DFT results

Task: estimate the PET-OMat-S (machine-learned potential) result for monoclinic Ag2 Hg1 Se1 Si1 Te3 (space group Cm, monoclinic).
Answer: bulk modulus B_0 33 GPa

Q: What does vdW-DF2 give for the (0001) trigonal Bi2 N1 Ti6 surface (space group P-3m1, trigonal) (9.6 Å thick film)?
A: The density of electronic states g(E) within roughly 0.2 eV on either side of the Fermi level is 1.380 states/eV per atom.

Task: estimate the WC result for the (010) monoclinic Cl1 Cs1 H1 O1 Rb1 surface (space group Cm, monoclinic) (12.9 Å thick film).
Answer: ionization potential 3.3 eV

Task: estimate the r2SCAN result for rhombohedral Al4 Pd1 Si1 (space group R-3m, rhombohedral).
Answer: lattice parameter a 4.222 Å, unit-cell parameter c 20.34 Å, density 3.847 g/cc, mean nearest-neighbour distance 2.515 Å and shortest interatomic distance 2.465 Å

Task: estimate the r2SCAN result for a neutral Hf-on-Al antisite in HfFe2Al (space group P4/mmm) (32-atom cell, from the pure elements).
Answer: ΔE_f -0.2 eV

Task: estimate the PBEsol+SOC result for the (110) tetragonal Fe2 Mo1 Pt3 surface (space group P4/mmm, tetragonal) (3.8 Å thick film) (remark: doubtful).
Answer: density of electronic states g(E) within roughly 0.2 eV on either side of the Fermi level 1.083 states/eV per atom

Task: estimate the HSE12s result for cubic Rh1 Sn2 (space group Fm-3m, cubic).
Answer: density of electronic states g(E) within roughly 0.2 eV on either side of the Fermi level 0.311 states/eV per atom and average Fermi velocity 10.34 10⁵ m/s

Q: What does r2SCAN give for Zr at the Ta position (ZrTa) (site 1 of 2) in hexagonal Mo1 P3 Ta1 W1 (space group P-6m2, hexagonal) (1 of 6 replaced)?
A: The lattice parameter a is 3.264 Å, the unit-cell parameter c is 19.50 Å, the ⟨d_NN⟩ (dopant site, 6-fold coordination) is 2.585 Å and the volume change per atom is 0.893 %.

Task: estimate the PBEsol result for tetragonal Co1 Ni4 Pd1 Pt2 Si4 (space group I4mm, tetragonal).
Answer: formation energy -0.7 eV per atom

Task: estimate the PBEsol result for the (010) orthorhombic Al1 Ga1 N5 Sc3 surface (space group Imm2, orthorhombic) (4.4 Å thick film).
Answer: ionization potential 4.0 eV

Task: estimate the AM05 result for cubic Hf3 O8 Sn1 (space group P-43m, cubic).
Answer: formation energy -3.0 eV per atom

Q: What does r2SCAN give for a neutral Mn antisite on the La site (MnLa) in orthorhombic lanthanum manganese oxide (40 atoms per supercell)?
A: The average outward displacement of the defect's nearest neighbors is 0.029 Å and the displacement d_max of the most displaced host atom is 0.219 Å.